First-principles data

Task: estimate the GGA-PBE result for a (101̄0)-oriented slab of GaN (ca. 11 Å thick, outermost gallium exchanged for indium).
Answer: ionization potential 4.8 eV

Q: What does LDA give for an ultrathin sheet of MoV₂O₈ [Cm] (1 monolayer) (remark: doubtful)?
A: The ionization potential is 8.4 eV.

Q: What does GGA-PBEsol give for the (010) surface of HfSiO4 [Cmmm] (13.0 Å film)?
A: The ionization potential is 7.3 eV.

Q: What does GGA-PBE give for the (112̄0) surface plane of PbSb2O6-type CaSb₂O₆ (7.9 Å thick layer)?
A: The ionization potential is 7.0 eV.

Task: estimate the GGA-PBE result for a sheet of 2H-WTe2 [P63/mmc] (4 layers).
Answer: ionization potential 4.6 eV

Task: estimate the PBE+D3(BJ) result for an ultrathin sheet of YCl₃ [C2/m] (2 layers thick).
Answer: ionization potential 8.3 eV

Task: estimate the HSE06@PBE result for the (010) surface plane of PbCa₂O₄ [Pbam] (9.7 Å thick layer).
Answer: ionization potential 6.2 eV

Task: estimate the PBE+D3(BJ) result for the (100) surface plane of SnSiO₄ [P2₁] (4.6 Å thick layer).
Answer: ionization potential 8.0 eV